Nb$_5$Ga$_{13}$ (space group No. 65), -3% uniaxial strain along [001], other dimensions held; PBE; mean NN distance 2.648 angstrom; distance from gallium to the closest atom in its first coordination shell 2.608 angstrom; longest Ga–neighbour distance in the first coordination sphere 3.212 angstrom
In$_2$PI (space group No. 156), +1.6% biaxial strain in the (0001) plane, other dimensions held; PBE+D3(BJ); mean NN distance 2.877 angstrom; distance from iodine to the closest atom in its first coordination shell 3.089 angstrom; longest I–neighbour distance in the first coordination sphere 3.174 angstrom
Ir$_2$GeSi$_2$ (space group No. 139), +2.25% biaxial strain in the (001) plane, other dimensions held; PBEsol; mean NN distance 2.538 angstrom; distance from germanium to the closest atom in its first coordination shell 3.162 angstrom; longest Ge–neighbour distance in the first coordination sphere 3.174 angstrom
GaBAsSb (space group No. 160), on the lattice of GaBPSb; rev-vdW-DF2; mean NN distance 2.220 angstrom; ⟨d$_{NN}$⟩ (As site, 3-fold coordination) 1.978 angstrom
CO$_2$ (carbon dioxide) (space group No. 5), -4.5% biaxial strain in the (001) plane, other dimensions held; PBEsol; mean NN distance 1.368 angstrom; distance from carbon to the closest atom in its first coordination shell 1.353 angstrom; longest C–neighbour distance in the first coordination sphere 1.411 angstrom
InGaPAs (space group No. 25), +1% biaxial strain in the (100) plane, other dimensions held; PBE; mean NN distance 2.502 angstrom; distance from phosphorus to the closest atom in its first coordination shell 2.449 angstrom; longest P–neighbour distance in the first coordination sphere 2.592 angstrom
B$_2$NAs (space group No. 160), on the lattice of B2NP; PBEsol; mean NN distance 1.661 angstrom; ⟨d$_{NN}$⟩ (As site, 4-fold coordination) 1.910 angstrom
Sb$_2$Te$_3$ (antimony(III) telluride), 2D sheet, -3% biaxial strain in its plane; PBE; mean NN distance 3.018 angstrom; separation of the outermost nuclei along the surface normal 7.616 angstrom; distance from antimony to the closest atom in its first coordination shell 2.982 angstrom; longest Sb–neighbour distance in the first coordination sphere 3.163 angstrom